compound  symmetry  system  method  result
Hf2CSi  #31  -  GGA-PBEsol  crystallographic density D_x 10.65 g/cc; mean NN distance 2.348 Å; lattice constant a 3.211 Å; b-axis lattice constant 7.077 Å; lattice parameter c 5.450 Å; mean first-shell distance at the Hf site 2.465 Å
Heusler TiCo2Ge  -  +1% equibiaxial strain in (110)  r²SCAN  crystallographic density D_x 7.995 g/cc; mean NN distance 2.509 Å; shortest Ge–neighbor distance in the first coordination shell 2.509 Å; longest center-to-vertex distance in the Ge coordination polyhedron 2.540 Å; strain along the (110) plane normal -0.689 %